DFT results

Task: estimate the r2SCAN+rVV10 result for YP₂ (P2₁/c, #14).
Answer: cell volume per atom 19.6 Å^3/atom

Q: What does DFT-r2SCAN give for HT-YbPdSb?
A: The magnetic moment per atom is 0.00 μB per atom.

Q: What does DFT-HSE06 give for CsRbS2 (Pmmn)?
A: The calculated minimum direct band gap is 2.96 eV.

Task: estimate the DFT-r2SCAN result for a neutral missing Ca atom in CF-type CaAl₂O₄.
Answer: total magnetic moment change ΔM upon vacancy formation 0.00 Bohr magnetons

Task: estimate the VASP (PBEsol with hybrid band edges) result for a solid solution of 50 mol% MoTe₂ in MoSe₂, Nb-doped at a level of 10^15.3 cm⁻³, grown under hydrogen (10^−0.5 bar, 675 °C, anion share 0.6) and thermally annealed at 650 °C (remark: in holes, at the solubility limit).
Answer: doping limit in cm⁻³ (log10) 20.90

Q: What does DFT-r2SCAN give for vacancy-ordered double perovskite Cs₂TeCl₆ (Fm3̄m, #225)?
A: The ε_elec from r2SCAN is 3.30.

Task: estimate the DFT-r2SCAN result for BaLaAl₄ (P6/mmm, #191).
Answer: theoretical density 3.71 g/cm³, atomization energy per atom 3.78 eV/atom and total density of states (TDOS) at EF 0.376 per eV per atom

Q: What does our DFT code (r2SCAN) give for GaP with 40% GaAs, doped with 10^19.24 cm⁻³ Be, grown at 1000 °C with anion share 0.65 and 10^−2 bar of hydrogen, annealed at 500 °C?
A: The common logarithm of the number of holes per cubic centimeter is 19.24, the acceptor transition level relative to the VBM is 0.0316 eV and the chemical potential excess over saturation is -0.599 eV.

Q: What does DFT-PBE give for BaLu₄In₅ (P4/mmm, #123)?
A: The theoretical density is 8.49 g/cm³, the formation energy with respect to competing phases is 29 meV/atom, the atomization energy per atom is 3.40 eV/atom and the total density of states (TDOS) at EF is 0.64 per eV per atom.

Q: What does DFT-PBE give for CsIrSi(001) surface (P4/nmm, #129)?
A: The surface energy γ is 0.04 J/m2.

Task: estimate the DFT-r2SCAN result for ReNiP (P6̄2m, #189).
Answer: theoretical density 12.96 g/cm³, formation energy with respect to competing phases 120 meV/atom, atomization energy per atom 5.49 eV/atom and total density of states (TDOS) at EF 0.44 per eV per atom

Q: What does r2SCAN+rVV10 give for Rb₂CuHS₂ (P2₁/m, #11)?
A: The formation energy from the elements is -0.87 eV/atom.

Q: What does HSE06 defect energies in mass-action equilibrium give for magnesium-doped CuScO₂ with a dopant concentration of 10^18 cm⁻³, annealed at 350 °C after growth at 640 °C, an anion share of 0.3, a copper share of 1 and a hydrogen partial pressure of 10^−1.5 bar (remark: hydrogen from H2 or its compound with the anion, whichever gives it the lower chemical potential)?
A: The common logarithm of the number of holes per cubic centimeter is 17.33, the log₁₀(compensating charge density/cm⁻³) is 14 and the chemical potential excess over saturation is -0.175 eV.

Task: estimate the VASP (PBE-MBD) result for CH₂(CH₃)₂.
Answer: E_lat 34.6 kJ/mol and mole volume 53.3 cm³/mol

Q: What does r2SCAN+rVV10 give for CdBr2 (R-3m)?
A: The magnetic moment per atom is 0.00 μB per atom.

Q: What does DFT-r2SCAN give for LiGaSi₂N₄ (I4̄, #82)?
A: The Debye velocity vD is 6.22 km/s, the maximum sound velocity over all directions is 10.55 km/s, the lowest elastic wave velocity along any direction is 4.25 km/s, the polycrystalline specific acoustic impedance ρv_L is 38.5 MRayl and the κ_min (Cahill, 300 K) is 1.66 W/m·K.

Task: estimate the DFT-r2SCAN result for ThNiAs2 (P4/nmm) (remark: the magnetic order is undecided).
Answer: magnetic moment per atom 0.07 μB per atom

Task: estimate the r2SCAN+rVV10 result for K₂CaRuH₆ (Fm3̄m, #225).
Answer: magnetic moment per atom 0.00 μB per atom

Task: estimate the DFT-HSE06 result for insoluble anhydrite (CaSO₄).
Answer: calculated bandgap 8.09 eV

Q: What does r2SCAN+rVV10 give for SrScSb (I4/mmm, #139) (face: (0 0 1))?
A: The area-weighted mean surface energy from the Wulff construction is 0.69 J/m2, the largest {hkl} Wulff area fraction is 47 %, the equilibrium morphology flatness is 1.65, the crystal elongation from the Wulff construction is 1, the energy of formation for a particle 5 nanometres in size is -0.815 eV/atom and the {001} Wulff area fraction is 39 %.

Task: estimate the GW (G0W0@r2SCAN) result for LiAlO2 (R-3m).
Answer: calculated bandgap 9.78 eV

Q: What does DFT-r2SCAN give for Li2PdH6 (Fm-3m)?
A: The formation energy from the elements is -0.23 eV/atom.

Q: What does DFT-r2SCAN give for WReSiB (Pmmm, #47)?
A: The cell volume per atom is 11.9 Å^3/atom.

Q: What does DFT-HSE06 give for tetragonal BiOI (P4/nmm)?
A: The calculated minimum direct band gap is 2.64 eV.
As measured, it has a smallest direct gap of 1.94 eV (298 K, optical absorption).